Calculated properties

ZnSe (space group F-43m) doped with 6.9×10²⁰ cm⁻³ Br occupying 3.12% of the Se sublattice, periodic neutral impurities, r2SCAN lattice of the undoped host, spin-orbit coupling neglected; DFT-r2SCAN (remark: not checked against measurements); Fermi level above the conduction band edge (undoped host with as many electrons in rigid bands) 1.164 eV; density of states at the Fermi level (undoped host with as many electrons in rigid bands) 1.9e+21 per eV per cm³
HCOOH(ads) → HCOO(ads) + H(ads) on Ru(0001) at a Cl precoverage of 5.9 nm⁻², lateral cell area: 1.02 nm²; rev-vdW-DF2 (remark: not checked against measurements); reaction energy (each species adsorbed separately) -0.68 eV
zinc-blende SiC, manganese at the silicon position, 3C polytype, charge -2, spin 5/2, about Td symmetry, nucleus: C with 4 Si at 1.88 to 1.89 Å, 5.66 Å from the atom with the most spin, mean of 4 alike; PBEsol on HSE06 geometries; isotropic ¹³C hyperfine coupling a 1.72 MHz; axial ¹³C hyperfine coupling b (A∥ = a + 2b) 0.07 MHz; net spin on the atom (in its Voronoi cell) 0.003 electrons
β-Ga2O3 (space group C2/m), Mo on Ga's site, on the Ga site with 4 O neighbours at a mean 1.84 Å, net spin 0 μB at charge +3 and 1 μB at charge +2, in a metastable form at charge +2; HISS; mass-weighted displacement ΔQ between the charge states (+3/+2) 2.92 amu^½ Å; largest displacement of an atom between the charge states (+3/+2) 0.21 Å
gas-phase formation of RuOCl2F2 and HF from RuOClF3 and HCl by protonolysis; ωB97X-D3(BJ); activation entropy at 298 K and 1 bar (from separated reactants, singlet path) -153.6 J/(mol K); zero-point contribution to the activation enthalpy (from separated reactants, singlet path) 0.3 kJ/mol
amorphous In-Ga-Zn oxide (In:Ga:Zn = 2:1:3), O atom (bonded to 2 In and 2 Zn; 3.07 Å from the defect) at an O vacancy holding two H (charge +2; as one H on metal and a hydroxyl; the missing O was bonded to 1 Ga and 3 Zn; nearest metals Zn at 1.9 Å, Zn at 2.0 Å, Zn at 2.3 Å, Ga at 3.1 Å and Zn at 3.4 Å); HSE06 on r²SCAN geometries (remark: such values missed their lab check; a learned potential made the glass); quadrupole coupling C_Q of ¹⁷O 3.02 MHz
hafnon (HfSiO4), yttrium at the hafnium position adjacent to lanthanum at the hafnium position, charge 0, spin 1, about C1 symmetry, nucleus: Y with 8 O at 2.19 to 2.60 Å, part of the defect, 5.77 Å from the atom with the most spin; DD-PBE0 on HSE06 geometries (remark: the defect's images may have set the spin's place; the isotropic part lacks core polarization); isotropic ⁸⁹Y hyperfine coupling a 4.53 MHz; axial ⁸⁹Y hyperfine coupling b (A∥ = a + 2b) -0.94 MHz
hydroxylated α-Al2O3(0001) slab bearing 15.3 bridging OH per square nanometer of surface, band of the O-H stretch of hydrogen-bonded OH bonded to two Al and Hf (the lower in wavenumber of 2 such; one mode per cell) at the reacting site after the step O-H* + Hf(OMe)4 → O-Hf(OMe)3* + MeOH, A_cell = 1.4 nm²; r²SCAN+rVV10 (remark: such values missed their lab check in r2SCAN+rVV10; the product may have lower forms); harmonic wavenumber 3622 cm-1; harmonic wavenumber with D in place of H 2633 cm-1